DFT results

Ca1 F6 Na1 Rb2 (space group Fm$\bar{3}$m, No. 225), at a pressure of 12 GPa by PBEsol -> min. optical phonon freq. at Γ (imag. as negative) -68.99 1/cm